DFT results

SCAN run on CoW [Pm-3m], on the lattice of CoFe finished: average DOS within approximately ±0.2 eV of the Fermi level = 0.663 states/eV per atom, degree of spin polarisation around E_F = 15.67 %, largest atomic spin magnetic moment = 1.631 Bohr magnetons
LAK run on Sn2S2SeTe [P3m1], on the lattice of Zr2S2SeTe finished: average DOS within approximately ±0.2 eV of the Fermi level = 0.173 states/eV per atom
vdW-DF-cx run on beryllium telluride [#225] finished: average DOS within approximately ±0.2 eV of the Fermi level = 0.307 states/eV per atom, average electron speed at the Fermi level = 6.654 10⁵ m/s, energy difference ΔE with respect to the zincblende phase = 434.2 meV atom⁻¹
DFT-PBEsol run on Au4CuGa [#65] finished: average DOS within approximately ±0.2 eV of the Fermi level = 0.336 states/eV per atom, shear modulus (VRH average) = 22.09 GPa, E_VRH = 63.32 GPa, direction-averaged Drude plasma frequency = 7.717 eV, bulk resistivity × MFP, directional mean = 8.973 10⁻¹⁶ Ω m², ν (Hill average) = 0.433
DFT (LDA) run on A15 Ti3Pt, +1% (111) biaxial strain finished: average DOS within approximately ±0.2 eV of the Fermi level = 1.194 states/eV per atom, strain energy per atom = 1.942 meV atom⁻¹, avg. in-plane stress (+ = tension) = 2.235 GPa
MS1 run on PdAuCuSn2 [#156] finished: average DOS within approximately ±0.2 eV of the Fermi level = 0.271 states/eV per atom
DFT-HSE06 run on Ba2AuIn3 [#8], -3% (001) biaxial strain finished: average DOS within approximately ±0.2 eV of the Fermi level = 0.575 states/eV per atom, strain energy per atom = 14.14 meV atom⁻¹, avg. in-plane stress (+ = tension) = -2.428 GPa
DFT-HSE06 run on Ti2MoRu [Fm-3m] finished: average DOS within approximately ±0.2 eV of the Fermi level = 0.801 states/eV per atom, average electron speed at the Fermi level = 5.430 10⁵ m/s
DFT (LDA) run on ZrPtNi4 [#216], pressure: 7.5 GPa finished: average DOS within approximately ±0.2 eV of the Fermi level = 0.984 states/eV per atom
MS1 run on HfTaW [#74] finished: average DOS within approximately ±0.2 eV of the Fermi level = 1.093 states/eV per atom
BEEF-vdW run on AuSb [#63] finished: average DOS within approximately ±0.2 eV of the Fermi level = 0.432 states/eV per atom, average electron speed at the Fermi level = 7.316 10⁵ m/s
rVV10+SOC run on molybdenum disulfide [#166], using the HfS2 cell parameters (remark: doubtful) finished: average DOS within approximately ±0.2 eV of the Fermi level = 1.258 states/eV per atom, largest atomic spin magnetic moment = 0.731 Bohr magnetons, largest absolute orbital contribution to an atom's magnetic moment = 0.067 Bohr magnetons
DFT-PBEsol run on aluminum [#191] finished: average DOS within approximately ±0.2 eV of the Fermi level = 0.420 states/eV per atom, average electron speed at the Fermi level = 14.55 10⁵ m/s
DFT-PBEsol run on In5PBi2Sb2 [R3m], on the lattice of Ga5PBi2Sb2 finished: average DOS within approximately ±0.2 eV of the Fermi level = 0.073 states/eV per atom
DFT-r2SCAN run on Mg3La [#194] finished: average DOS within approximately ±0.2 eV of the Fermi level = 0.889 states/eV per atom
DFT-PBEsol run on BaAgAu2Ga [I-4m2] finished: average DOS within approximately ±0.2 eV of the Fermi level = 0.394 states/eV per atom, shear modulus (VRH average) = 12.22 GPa, E_VRH = 34.66 GPa, C11 = 81.11 GPa, C12 = 58.58 GPa, C13 = 69.00 GPa
HISS+SOC run on Sr2CuZn [#38], using the Sr2IrZn cell parameters finished: average DOS within approximately ±0.2 eV of the Fermi level = 0.566 states/eV per atom, average electron speed at the Fermi level = 4.892 10⁵ m/s
MS1 run on BaAg3Ga [#107] finished: average DOS within approximately ±0.2 eV of the Fermi level = 0.499 states/eV per atom
rSCAN run on MoPt [P4/nmm] finished: average DOS within approximately ±0.2 eV of the Fermi level = 0.592 states/eV per atom, average electron speed at the Fermi level = 5.636 10⁵ m/s
DFT-HSE06 run on CuAl2-type Ta2Ni, (100) plane strained biaxially by +2%, remaining dimensions unchanged finished: average DOS within approximately ±0.2 eV of the Fermi level = 0.711 states/eV per atom, strain energy per atom = 19.29 meV atom⁻¹, avg. in-plane stress (+ = tension) = 9.576 GPa
optB88-vdW run on sudovikovite (platinum diselenide) finished: average DOS within approximately ±0.2 eV of the Fermi level = 0.192 states/eV per atom, average electron speed at the Fermi level = 3.496 10⁵ m/s
vdW-DF run on GaAlBi2 [#160] finished: average DOS within approximately ±0.2 eV of the Fermi level = 0.076 states/eV per atom
DFT-PBEsol run on Sr2IrRuFe2Sn4 [#21], using the Sr2IrRuFe2Ge4 cell parameters finished: average DOS within approximately ±0.2 eV of the Fermi level = 0.874 states/eV per atom, degree of spin polarisation around E_F = -55.39 %, largest atomic spin magnetic moment = 1.371 Bohr magnetons
DFT-HSE06 run on Hf2Ge [#140], (001) plane strained biaxially by -3%, remaining dimensions unchanged finished: average DOS within approximately ±0.2 eV of the Fermi level = 0.336 states/eV per atom, strain energy per atom = 38.12 meV atom⁻¹, avg. in-plane stress (+ = tension) = -11.30 GPa